1. MnFe14Co (space group Cmmm): N12 density of states within about 0.4 eV of the Fermi level 1.026 states/eV per atom, spin polarisation near the Fermi level 26.27 %, largest spin moment on one atom 2.236 μB
2. intermetallic Ta$_{3}$NbMo$_{4}$ (space group P4/mmm), Zr$_{Ta}$ (site 3 of 3), 1 in every 12 substituted: DFT (LDA) density of states within about 0.4 eV of the Fermi level 0.748 states/eV per atom
3. LaCu$_{2}$Sb$_{2}$ (lanthanum copper antimonide) (space group Cmme), As$_{Sb}$ (5-fold site), 1 in every 12 substituted: DFT-HSE06 density of states within about 0.4 eV of the Fermi level 0.224 states/eV per atom
4. intermetallic Nb$_{3}$Fe (space group P4/mmm): DFT-PBEsol density of states within about 0.4 eV of the Fermi level 0.856 states/eV per atom, spin polarisation near the Fermi level 7.74 %
5. intermetallic Co$_{5}$Ag$_{2}$Cu (space group P3m1): DFT-HSE06 density of states within about 0.4 eV of the Fermi level 0.249 states/eV per atom, spin polarisation near the Fermi level -9.33 %, largest spin moment on one atom 2.269 μB
6. Si$_{5}$C$_{7}$ (space group Pmm2): DFT-HSE06 density of states within about 0.4 eV of the Fermi level 0.098 states/eV per atom
7. intermetallic Mg$_{3}$Hf$_{3}$Zr (space group P6$_{3}$/m), neutral Vac$_{Hf}$, 28-site supercell: DFT-r2SCAN density of states within about 0.4 eV of the Fermi level 0.821 states/eV per atom
8. intermetallic PtZn$_{2}$Al (space group P6$_{3}$/mmc), Sn$_{Al}$, 1 in every 8 substituted: DFT-PBEsol density of states within about 0.4 eV of the Fermi level 0.215 states/eV per atom
9. Mg3Ag12Al (space group P4/mmm), neutral Mg-on-Ag antisite (site 4 of 5), 32-atom cell: DFT-HSE06 density of states within about 0.4 eV of the Fermi level 0.278 states/eV per atom
10. Fe$_{15}$PdB$_{8}$ (iron palladium boride) (space group Imm2): DFT-r2SCAN density of states within about 0.4 eV of the Fermi level 0.447 states/eV per atom, spin polarisation near the Fermi level -42.01 %, largest spin moment on one atom 2.619 μB
11. V$_{2}$AlC MAX phase (space group P6$_{3}$/mmc): DFT-HSE06 density of states within about 0.4 eV of the Fermi level 0.403 states/eV per atom
12. InAlAs$_{2}$ (indium aluminum arsenide) (space group Amm2), Sn$_{In}$ (8-fold site), 1 in every 12 substituted: r2SCAN+SOC density of states within about 0.4 eV of the Fermi level 0.313 states/eV per atom